compound & symmetry & theory & remark & energy of formation [eV per atom] & measured \\
\hline
NbTi & Pm$\bar{3}$m & BLYP & doubtful: it includes the strain energy of another functional's geometry & 0.07 & - \\
gallium niobate & Pnc2 & LAK & doubtful: it includes the strain energy of another functional's geometry & -2.67 & - \\
AlInN$_4$Sc$_2$ & P4mm & MS-PBEl & doubtful: it includes the strain energy of another functional's geometry & -1.02 & - \\
BaBiIrO$_6$Sr & P1 & rev-vdW-DF2 & doubtful: it includes the strain energy of another functional's geometry & -1.92 & - \\
Br$_3$ClMgRb$_2$ & Immm & r2SCAN & - & -2.07 & - \\
CsPdRbSe$_2$ & C2/m & PBEsol & - & -0.90 & - \\
Nb2VW & Fm-3m & PET-OMat-S (machine-learned potential) & - & 0.02 & - \\
CdK$_2$P$_2$Rb$_2$ & R$\bar{3}$m & r2SCAN & - & -0.45 & - \\
AgAl$_2$Au$_3$Hg$_2$Sc$_8$ & Cm & PBEsol & - & -0.59 & - \\
InLuN$_5$Sc$_2$Y & C2 & MACE-MPA-0 (machine-learned potential) & - & -1.45 & - \\
Mg3Zn2Sn & P4/mmm & r2SCAN+SOC & doubtful: it includes the strain energy of another functional's geometry & -0.05 & - \\
HfTaNb2Ni4Si8 & I4mm & HSE06 & doubtful & -0.63 & - \\
As$_3$Cs$_2$Mg$_2$P$_3$Zn$_6$ & C2 & r2SCAN & - & -0.52 & - \\
V3Mo2Rh & P4/mmm & LDA & doubtful: it includes the strain energy of another functional's geometry & -0.19 & - \\
Os$_2$P$_{12}$Ru & P$\bar{1}$ & r2SCAN+rVV10 & doubtful: it includes the strain energy of another functional's geometry & -0.50 & - \\
AlAu$_2$ & Cmc2$_1$ & r2SCAN & - & -0.32 & AlAu2 (phase not stated): formation enthalpy -25 kcal/mol, or -0.361 eV/atom (298 K) \\
GaHf$_2$N & R$\bar{3}$m & PBEsol & - & -1.18 & - \\
lithium orthoniobate & I$\bar{4}$3m & SevenNet-l3i5 (machine-learned potential) & - & -2.36 & - \\
Al4N3P & P3m1 & r2SCAN & - & -1.18 & - \\
In3AlSb4 & Amm2 & MS-PBEl & - & -0.12 & - \\
Mg4ZrTi3O12 & P-1 & optPBE-vdW & doubtful: it includes the strain energy of another functional's geometry & -3.17 & - \\
MnAl & I41/amd & PET-OMat-S (machine-learned potential) & - & -0.24 & MnAl (phase not stated): formation enthalpy -43.4 kJ/mol, or -0.225 eV/atom \\
Cs2N3Br & P4/mbm & HSE06 & - & -0.72 & - \\
GePb$_3$Se$_6$ & Pm & rev-vdW-DF2 & - & -0.28 & - \\